Computed values

r2SCAN meta-GGA run on ordered Fe3Ge0.5Si0.5 in P4/mmm finished: magnetisation = 1.78 T, spin polarisation at Fermi level = -49 %
r2SCAN+U run on NiAsO2 in R-3m finished: magnetisation = 0.45 T, spin polarisation at Fermi level = 27 %
r2SCAN meta-GGA run on HfV6P4 in P-6m2 finished: magnetisation = 0.18 T, spin polarisation at Fermi level = -28 %
r2SCAN meta-GGA run on orthorhombic perovskite PbRuO3 in Pnma finished: magnetisation = 0.38 T, spin polarisation at Fermi level = -96 %
r2SCAN+U run on Ni3O2(BO3) in P2/m finished: magnetisation = 0.71 T, spin polarisation at Fermi level = 100 %
r2SCAN+rVV10 run on K2NaAs2 in C2/c finished: magnetisation = 0.076 T, spin polarisation at Fermi level = -97 %
r2SCAN meta-GGA run on BaSr10Ca6 in P-31m finished: magnetisation = 0.013 T, spin polarisation at Fermi level = -2 %
r2SCAN+U run on vanadium(III) fluoride in P21/c finished: magnetisation = 0.47 T
r2SCAN meta-GGA run on Fe10Si in C2/m finished: magnetisation = 2.31 T, spin polarisation at Fermi level = -32 %
r2SCAN meta-GGA run on Sc2RuAl3 in P63/mmc finished: magnetisation = 0.049 T, spin polarisation at Fermi level = 20 %
r2SCAN meta-GGA run on Mn7Fe3 in P21 finished: magnetisation = 0.91 T, spin polarisation at Fermi level = -17 %
r2SCAN+U run on Mn7Ti(PO4)12 in P1 finished: magnetisation = 0.015 T, spin polarisation at Fermi level = -97 %
r2SCAN+U run on TlNpVO6 in C2 finished: magnetisation = 0.071 T
r2SCAN+rVV10 run on Cs2TaCl6 in Fm-3m finished: magnetisation = 0.044 T
r2SCAN meta-GGA run on Hf2ZrZn9 in R-3m finished: magnetisation = 0.097 T, spin polarisation at Fermi level = -37 %
r2SCAN+U+rVV10 run on Pb2Cu10O4(SeO3)4Cl7 in Cm finished: magnetisation = 0.052 T
r2SCAN meta-GGA run on CsKPaF6 in P-31c finished: magnetisation = 0.052 T
r2SCAN+rVV10 run on C14H24Cu2O18 in P-1 finished: magnetisation = 0.045 T
r2SCAN+U run on RbNa2PuF6 in R3 finished: magnetisation = 0.35 T
r2SCAN+U run on Ca3LaMn4O12 in Pm finished: magnetisation = 0.70 T, spin polarisation at Fermi level = 100 %
r2SCAN+U run on RaCo2F6 in P-31m finished: magnetisation = 0.47 T
r2SCAN meta-GGA run on Li4Ag3SrF12 in Im-3 finished: magnetisation = 0.16 T
r2SCAN meta-GGA run on K2Pt3US6 in Fmmm finished: magnetisation = 0.080 T
r2SCAN meta-GGA run on Sc6Mg5Zn in Cmmm finished: magnetisation = 0.050 T, spin polarisation at Fermi level = 10 %